First-principles data

formula & theory & signed vertical distance of Sc above the clean slab's top atoms [angstrom] & Sc displacement from the ideal lattice site [angstrom] & distance from the scandium atom to its nearest copper neighbor [angstrom] & q_Bader(Sc) [e] & maximum displacement of the host atoms [angstrom] \\
\hline
single Sc-for-Cu substitution in the uppermost atomic plane of Cu(111) & rev-vdW-DF2 & 0.53 & 0.53 & 2.64 & 1.38 & 0.05 \\